Calculated properties

According to HSE, Ni5Au in Cmmm (remark: doubtful: the cell isn't fully relaxed) has a total magnetic moment per atom of 0.77 Bohr magnetons per atom.
According to HSE, a neutral missing indium atom in Rh<sub>2</sub>NiInC in #123 (30 atoms per supercell) has a density of states N(E) averaged over approximately E<sub>F</sub> ± 0.4 eV of 0.262 states/eV per atom.
According to vdW-DF-cx, Ca<sub>2</sub>Ni in #2 has a density of states N(E) averaged over approximately E<sub>F</sub> ± 0.4 eV of 0.797 states/eV per atom.
According to r²SCAN, neutral antisite plutonium on the platinum sublattice in cubic Laves phase PuPt<sub>2</sub> (Pt-rich limit, 24-atom supercell) (remark: doubtful: it includes the strain energy of another functional's geometry) has a defect formation enthalpy ΔH<sub>f</sub> of 3.29 eV.
According to r²SCAN, neutral antisite beryllium on the phosphorus sublattice (site 2 of 4) in BeP<sub>2</sub> in #14 (Be-rich limit, 24-atom supercell) has a defect formation enthalpy ΔH<sub>f</sub> of 2.16 eV.
According to GGA-PBEsol, Cu<sub>5</sub>Sn in #155 has a volume per atom of 13.0 Å3/atom.
At the r²SCAN level, Hf substituting for Ta in Ti2TaSi6 in C222 (1 in 4) shows an a of 4.757 angstrom, a b-axis length of 8.202 angstrom, a c of 6.579 angstrom, an average distance from the dopant site to its 10 nearest neighbors of 2.719 angstrom and a relative change in mean atomic volume of 1.007 %.
At the r2SCAN+D3(BJ)-ATM level, InS in #58 shows a calculated largest spacing between adjacent energy levels near the Fermi level of 1.571 eV and a calculated highest occupied to lowest unoccupied eigenvalue gap of 1.571 eV. Experimentally, it has a band gap of 2.07 eV (β, orthorhombic, indirect).
According to HSE12s, a neutral Pd-on-Hf antisite in HfPdCu in P4/nmm (24-atom cell) has a density of states N(E) averaged over approximately E<sub>F</sub> ± 0.4 eV of 0.381 states/eV per atom.
According to HSE, a neutral Sc-on-Ga antisite (next to 2 Co, 7 Ga and 2 Sc) in Sc2CoNiGa10 in P4/mmm (28-atom cell) has a density of states N(E) averaged over approximately E<sub>F</sub> ± 0.4 eV of 0.275 states/eV per atom.
According to HISS+SOC, a (110) film of Au4Si (about 8 Å thick, with Cu for the outermost Au) has a calculated smallest direct gap of 0.357 eV.
According to PET-OMat-S (machine-learned potential), neutral antisite palladium on the yttrium sublattice in Y<sub>3</sub>PdIn<sub>2</sub>Al<sub>3</sub> in #157 (relative to the pure elements, supercell of 27 atoms) has a defect formation enthalpy ΔH<sub>f</sub> of 1.57 eV.
According to N12, YRhSb in #216 has a C44 of 36.33 GPa, a ν<sub>H</sub> of 0.322, a speed of sound (longitudinal, polycrystalline) of 4.599 km s⁻¹, a polycrystalline shear wave velocity of 2.358 km s⁻¹ and an elastic-constant Debye temperature T<sub>D</sub> of 279.2 K.
According to HSEsol, a (100) slab of ZrNb<sub>2</sub>C<sub>2</sub> in #71 (4.8 Å thick film) has a calculated energy gap of 0.00 eV.
According to r²SCAN, a (11-20) slab of LaSF in #187 (8.2 Å thick film) has an E<sub>vac</sub> − E<sub>CBM</sub> of 3.11 eV.
At the MS0 level, a neutral missing calcium atom in CaY<sub>6</sub>Se<sub>8</sub> in #225 (relative to the pure elements, supercell of 60 atoms) (remark: doubtful: it includes the strain energy of another functional's geometry) shows a defect formation enthalpy ΔH<sub>f</sub> of 1.82 eV.
At the r²SCAN level, a neutral missing zirconium atom (site 2 of 2) in MgZrTiO<sub>5</sub> in #8 (relative to the pure elements, supercell of 48 atoms) shows a defect formation enthalpy ΔH<sub>f</sub> of 16.94 eV.
At the HSE level, a neutral missing aluminum atom (next to 5 Al, 1 Cu and 4 Pt) in Pt<sub>2</sub>CuAl<sub>3</sub> in #115 (24 atoms per supercell) shows a density of states N(E) averaged over approximately E<sub>F</sub> ± 0.4 eV of 0.322 states/eV per atom.
According to HISS, a neutral O vacancy (site 10 of 10) in TaNb3O10 in P1 (28-atom cell) has a calculated largest spacing between adjacent energy levels near the Fermi level of 2.606 eV and a calculated highest occupied to lowest unoccupied eigenvalue gap of 1.550 eV.
According to r²SCAN, neutral antisite silicon on the iron sublattice (site 1 of 4) in Fe<sub>15</sub>Si in #221 (32 atoms per supercell) has an average outward displacement of the defect's nearest neighbors of 0.006 angstrom and a displacement d<sub>max</sub> of the most displaced host atom of 0.032 angstrom.
According to r²SCAN, a cadmium-on-gold substitution in Zr<sub>2</sub>AuAl<sub>2</sub> in #12 (substituted fraction x = 1/6) has a density of states N(E) averaged over approximately E<sub>F</sub> ± 0.4 eV of 0.550 states/eV per atom.
At the HSE level, Mg<sub>2</sub>Ag<sub>4</sub>Ga<sub>2</sub>OF<sub>13</sub> in #6 (intermediate pair configuration) shows a calculated largest spacing between adjacent energy levels near the Fermi level of 1.519 eV, a calculated highest occupied to lowest unoccupied eigenvalue gap of 1.478 eV, a net spin magnetisation per cell of 2 Bohr magnetons, a maximum local spin moment of 0.529 Bohr magnetons and a pair interaction energy E<sub>int</sub> (negative values indicate attraction) of -0.117 eV.
According to HSE03+SOC, a (001) slab of AuCuSeS<sub>3</sub> in #11 (7.6 Å thick film) has an E<sub>vac</sub> − E<sub>CBM</sub> of 4.25 eV.
At the LDA level, Ca<sub>4</sub>MnHgO<sub>6</sub> in #12 shows a volume per atom of 12.6 Å3/atom.
At the rev-vdW-DF2 level, TiPt<sub>3</sub>S<sub>3</sub>Se<sub>5</sub> in #8 shows a density of states N(E) averaged over approximately E<sub>F</sub> ± 0.4 eV of 0.204 states/eV per atom.
At the r2SCAN+D3(BJ) level, neutral lithium at an interstitial site in TaSn<sub>2</sub>SSe<sub>5</sub> in #8 (27 atoms per supercell) shows a density of states N(E) averaged over approximately E<sub>F</sub> ± 0.4 eV of 0.274 states/eV per atom.
According to r²SCAN, neutral antisite magnesium on the scandium sublattice (site 2 of 2) in MgSc<sub>4</sub>Ag<sub>5</sub> in #123 (40 atoms per supercell) has an average outward displacement of the defect's nearest neighbors of 0.000 angstrom and a displacement d<sub>max</sub> of the most displaced host atom of 0.058 angstrom.
According to LDA, a (11-20) slab of Au<sub>2</sub>InSn in #160 (4.0 Å thick film) has a calculated energy gap of 0.00 eV.
According to GGA-PBEsol, a (110) slab of CoPt<sub>5</sub>Ni<sub>4</sub> in #123 (5.7 Å thick film) has an average distance from each atom to its closest neighbor of 2.562 angstrom, a film thickness measured between the outermost atomic centers of 3.723 angstrom and a shortest interatomic contact of 2.537 angstrom.
At the N12-SX level, Cd4ZnHgTe6 in P1 (remark: doubtful: it includes the strain energy of another functional's geometry) shows a mixing energy relative to Cd<sub>2</sub>HgTe<sub>3</sub> and Cd<sub>2</sub>ZnTe<sub>3</sub> in the Cc structure of 2.036 meV atom⁻¹.
According to SG4, HfNbWC3 in P3m1 has a density of states N(E) averaged over approximately E<sub>F</sub> ± 0.4 eV of 0.340 states/eV per atom.
At the mBEEF level, the (11-20) surface of HfTiN2 in P63/mmc (4.6 Å film) (remark: doubtful: it includes the strain energy of another functional's geometry) shows a γ<sub>surf</sub> of 2.55 J/m^2.